Simulation summary

C20H32CdN4O6S2 in P-1 by r2SCAN+rVV10 => energy of formation -0.30 eV/atom
Y2Ag2Au in I4/mmm by r2SCAN => energy of formation -0.54 eV/atom
Cu3O2(SeO4) in Cmc21 by r2SCAN => energy of formation -0.62 eV/atom
Cr2CuO6 in P-1, no. 2 by r2SCAN+U => energy of formation -1.51 eV/atom
CdFr2Br2Cl2 in I4/mmm, no. 139 by r2SCAN+rVV10 => energy of formation -1.81 eV/atom
Cs2PbFeBr6 in Immm by r2SCAN+U+rVV10 => energy of formation -1.41 eV/atom
Ba2Cm(BO3)2Cl in P21/m, no. 11 by r2SCAN => energy of formation -3.11 eV/atom
Sc5Sb4Te in I4/m by r2SCAN+rVV10 => energy of formation -1.20 eV/atom
WTa2Se6 in C2/m, no. 12 by r2SCAN+rVV10 => energy of formation -0.77 eV/atom
NpLi5O6 in C2/m, no. 12 by r2SCAN => energy of formation -2.46 eV/atom
C10H10O4 in P21/c, no. 14 by r2SCAN+rVV10 => energy of formation -0.35 eV/atom
CrCs2S3 in Cmce, no. 64 by r2SCAN+rVV10 => energy of formation -1.17 eV/atom
GeVB2O6 in R-3, no. 148 by r2SCAN+U => energy of formation -2.37 eV/atom
Ga3RuBa in Pm-3m, no. 221 by r2SCAN => energy of formation -0.53 eV/atom
Cu7Mg6 in R-3m, no. 166 by r2SCAN => energy of formation -0.10 eV/atom
PuLa2Na3S6 in C2/m, no. 12 by r2SCAN+rVV10 => energy of formation -2.06 eV/atom